DFT results

According to HSE06 hybrid DFT, Mg2Cd4S4TeSe [Cm, monoclinic] has a mixing enthalpy with respect to P3m1 MgCd2S2Te and P3m1 MgCd2S2Se of 2.180 meV atom⁻¹.